When a neutral H interstitial in VRuCoSi3 in R3m (24-atom cell, from the pure elements) is calculated with r2SCAN+SOC (remark: doubtful: it includes the strain energy of another functional's geometry), the ΔE$_{f}$ is 0.34 eV. We ran LDA on neutral Va$_{C}$ (next to 3 V and 3 Zr) in C4 V3 Zr1 in R$\bar{3}$m (32-atom cell, from the pure elements) (remark: doubtful: it includes the strain energy of another functional's geometry) and found that its ΔE$_{f}$ is 0.42 eV. When neutral Va$_{Co}$ (site 3 of 5) in Co10 Hf1 La1 in Pmmm (24-atom cell, from the pure elements) is calculated with PET-OMat-S (machine-learned potential), the ΔE$_{f}$ is 1.05 eV. When neutral Va$_{O}$ (site 3 of 3) in alpha-BiSeO$_{3}$Cl (24-atom cell, from the pure elements) is calculated with MACE-MPA-0 (machine-learned potential), the ΔE$_{f}$ is 2.48 eV. We ran HSE on neutral Va$_{Ni}$ in Mg1 N1 Ni1 Rh2 in P4/mmm (30-atom cell, from the pure elements) (remark: doubtful: it includes the strain energy of another functional's geometry) and found that its ΔE$_{f}$ is 0.63 eV. We ran HSE on neutral Va$_{Sc}$ in Cu2 Rh1 Sc1 in P4/mmm (32-atom cell, from the pure elements) (remark: doubtful: it includes the strain energy of another functional's geometry) and found that its ΔE$_{f}$ is 3.12 eV. We ran HSE on neutral Va$_{N}$ (site 4 of 8) in Al3 Ga3 In2 N8 in Cm (32-atom cell, from the pure elements) (remark: doubtful: it includes the strain energy of another functional's geometry) and found that its ΔE$_{f}$ is 5.70 eV. We ran LDA on neutral Va$_{Zr}$ (13-fold site) in Co7 Ge3 Si3 Zr4 in R3m (34-atom cell, from the pure elements) (remark: doubtful: it includes the strain energy of another functional's geometry) and found that its ΔE$_{f}$ is 4.45 eV. When a neutral Na-on-S antisite in Na2SO3 in P-3 (36-atom cell, from the pure elements) is calculated with r²SCAN, the ΔE$_{f}$ is 6.48 eV. We ran MACE-MPA-0+D3(BJ) (machine-learned potential) on neutral Va$_{Sr}$ (next to 4 S and 2 Se) in ordered SrS$_{0.2}$Se$_{0.8}$ in I4/mmm (30-atom cell, from the pure elements) and found that its ΔE$_{f}$ is 5.46 eV. When neutral Va$_{Cu}$ in Al3 Cu2 Ir2 Ni1 in Cmm2 (32-atom cell, from the pure elements) is calculated with r²SCAN, the ΔE$_{f}$ is 1.05 eV. When neutral Va$_{F}$ in Al1 B1 Ba1 F2 O3 in P6$_{3}$/m (48-atom cell, from the pure elements) is calculated with r2SCAN+D4 (remark: doubtful: it includes the strain energy of another functional's geometry), the ΔE$_{f}$ is 6.91 eV. When neutral Va$_{Rh}$ in Au1 Hf4 Rh1 in P4/mmm (24-atom cell, from the pure elements) is calculated with r²SCAN, the ΔE$_{f}$ is 2.64 eV. We ran HSE on neutral Va$_{Sb}$ (site 3 of 3) in ordered AlP$_{0.25}$Sb$_{0.75}$ in R3m (32-atom cell, from the pure elements) (remark: doubtful: it includes the strain energy of another functional's geometry) and found that its ΔE$_{f}$ is 3.96 eV. When neutral O$_{i}$ in Ag2 Mg6 Rh1 in P$\bar{3}$m1 (36-atom cell, from the pure elements) is calculated with r2SCAN+D3(BJ) (remark: doubtful: it includes the strain energy of another functional's geometry), the ΔE$_{f}$ is -4.37 eV. We ran HSE on neutral Va$_{Ca}$ in Ca2 Ga7 Zn1 in P$\bar{4}$m2 (30-atom cell, from the pure elements) (remark: doubtful: it includes the strain energy of another functional's geometry) and found that its ΔE$_{f}$ is 2.52 eV. We ran r²SCAN on neutral Cu$_{Zn}$ in Cu1 Sb3 Sr2 Zn2 in P6$_{3}$/mmc (48-atom cell, from the pure elements) (remark: doubtful) and found that its ΔE$_{f}$ is 0.52 eV. When a neutral Au vacancy (next to 10 Au) in BaAu11Zn in P-1 (26-atom cell, from the pure elements) is calculated with r²SCAN, the ΔE$_{f}$ is 0.55 eV. When neutral Va$_{Ga}$ in Ga2 O9 Sr3 Ta1 in P$\bar{3}$m1 (30-atom cell, from the pure elements) is calculated with r²SCAN, the ΔE$_{f}$ is 10.93 eV. When neutral Va$_{Rb}$ in elpasolite Rb$_{2}$NaVF$_{6}$ (30-atom cell, from the pure elements) is calculated with AM05 (remark: doubtful: it includes the strain energy of another functional's geometry), the ΔE$_{f}$ is 2.60 eV. We ran OFR2 on neutral Sb$_{Pd}$ (site 2 of 3) in Cu2 Pd5 Sb1 in Fmmm (32-atom cell, from the pure elements) (remark: doubtful: it includes the strain energy of another functional's geometry) and found that its ΔE$_{f}$ is 0.26 eV. We ran HSE on neutral Se$_{Sn}$ in a sheet of Se6 Sn2 Ta1 (27-atom cell, from the pure elements) (remark: doubtful: it includes the strain energy of another functional's geometry) and found that its ΔE$_{f}$ is 2.10 eV. When neutral Cd$_{Zn}$ (site 1 of 5) in Cd1 Mg1 O7 Zn5 in R3m (42-atom cell, from the pure elements) is calculated with LDA (remark: doubtful: it includes the strain energy of another functional's geometry), the ΔE$_{f}$ is 1.13 eV. We ran HSE on a neutral Zr-on-Ir antisite in CaZrIr2 in P4/mmm (32-atom cell, from the pure elements) (remark: doubtful: it includes the strain energy of another functional's geometry) and found that its ΔE$_{f}$ is 2.84 eV.